First-principles data

Compound	Space group	Functional	Remark	Result
AlGaSSe2	Cc	DFT-LDA	-	orientationally averaged effective hole mass (harmonic average) 0.456 m₀; formation energy referenced to the I41md phases of Ga$_2$SSe$_2$ and Al$_2$SSe$_2$ 2.429 meV per atom
zinc thallium fluoride ZnTlF$_6$	P$\bar{1}$	rVV10	doubtful: it relaxed to a cell whose proportions differ from the given one's by over 8%	formation enthalpy -1.79 eV atom⁻¹
Rb4H4TeSSe2	Cm, no. 8	HSE12s	-	m$_e$* 0.37 m₀
NbVW intermetallic	P$\bar{3}$m1	DFT-LDA	-	density of states within about 0.4 eV of the Fermi energy 1.116 states/eV per atom